Computed values

[r²SCAN, of the electrons alone, at long wavelengths] TaO2(ClO2) (P21): refractive index = 1.976, birefringence = 0.525
[r²SCAN, of the electrons alone, at long wavelengths] B2 Li3 O6 Y1 (P2_1/c): refractive index = 1.680, birefringence = 0.041
[r²SCAN, of the electrons alone, at long wavelengths] Cl2 F4 Ge1 Rb2 (I4/mmm): refractive index = 1.510, birefringence = 0.055
[r²SCAN, of the electrons alone, at long wavelengths] KIn2F7 (Cmmm): refractive index = 1.482, birefringence = 0.021
[r²SCAN, of the electrons alone, at long wavelengths] Au1 La1 O2 (P6_3/mmc): refractive index = 2.177, birefringence = 0.015
[r²SCAN, of the electrons alone, at long wavelengths] Bi1 Nd1 O4 (C2/c): refractive index = 2.284, birefringence = 0.172
[r²SCAN, of the electrons alone] Hg1 K1 Sc1 Te3 (Cmcm): refractive index = 2.864, birefringence = 0.829
[r²SCAN, of the electrons alone, at long wavelengths] Li2HfWO6 (R3): refractive index = 2.174, birefringence = 0.028
[PBEsol, of the electrons alone, at long wavelengths] O4 Ti1 Zr1 (Pnc2): refractive index = 2.456, birefringence = 0.201; vs experiment: O4 Ti1 Zr1 (Pbcn): refractive index 2.2 (film, at 500 nm)
[r²SCAN, of the electrons alone, at long wavelengths] La4 O4 S1 Se1 (P-3m1): refractive index = 2.240, birefringence = 0.022
[r²SCAN, of the electrons alone, at long wavelengths] CsKLa2O4 (Pm): refractive index = 1.910, birefringence = 0.111
[r²SCAN, of the electrons alone, at long wavelengths] Pb(HCO2)2 (P2_12_12): refractive index = 1.741, birefringence = 0.073
[r²SCAN, of the electrons alone, at long wavelengths] CsZn4P3 (P4/mmm): refractive index = 2.930, birefringence = 0.558
[r²SCAN, of the electrons alone, at long wavelengths] Ca4 Mg1 N6 Si2 (Fddd): refractive index = 2.168, birefringence = 0.023
[r²SCAN, of the electrons alone, at long wavelengths] O2 Sc1 Tl1 (Pmmn): refractive index = 2.530, birefringence = 0.288
[r²SCAN, of the electrons alone, at long wavelengths] O4 Rb1 Tl1 W1 (C2/c): refractive index = 1.831, birefringence = 0.098